Simulation summary

Compound	Case	Method	Shortest non-bonded adsorbate N to surface Hf distance [Å]
pyridine adsorbed on chlorinated monoclinic HfO2(-111), with 2.3 terminal Cl and 6.9 bridging Cl per nm²	coverage 0.76 per nm², intact	r2SCAN+rVV10	3.68